First-principles data

Q: What does hybrid DFT (HSE06) give for TaCaF₇ in Imma, orthorhombic?
A: The enthalpy of formation is -3.62 eV per atom.